First-principles data

## tetragonal PbSn$_{4}$Te$_{5}$ (I4/mmm, #139)
r²SCAN+rVV10 results
energy of formation: -0.33 eV/atom

## rhombohedral Ag$_{8}$InGa$_{7}$O$_{16}$ (R$\bar{3}$m, #166)
HSE results
energy of formation: -1.24 eV/atom

## orthorhombic Y$_{2}$HfCu$_{4}$Ge$_{4}$ (Immm, #71)
r²SCAN results
energy of formation: -0.59 eV/atom

## orthorhombic AlSiP$_{3}$ (Pnma, #62)
r²SCAN results
energy of formation: -0.38 eV/atom

## BaRh2Si9 (C2/c)
HSEsol results
energy of formation: -0.50 eV/atom

## hexagonal YAuSn (P6$_{3}$mc, #186)
r²SCAN+rVV10 results
energy of formation: -0.93 eV/atom

## monoclinic Ti$_{18}$C$_{15}$N (C2/m, #12)
r²SCAN results
energy of formation: -1.06 eV/atom

## triclinic Ba$_{4}$Au$_{7}$SbF$_{32}$ (P1, #1)
r²SCAN results
energy of formation: -2.20 eV/atom